First-principles data

At the PBEsol level, Co6Sn5Al (Cmmm, no. 65) (antiferromagnetic order between adjacent (001) planes) shows a density of states within about 0.4 eV of the Fermi level of 0.784 states/eV per atom, a largest spin moment on one atom of 0.537 μB and an energy relative to the ferromagnetic start of 19.04 meV per Co atom.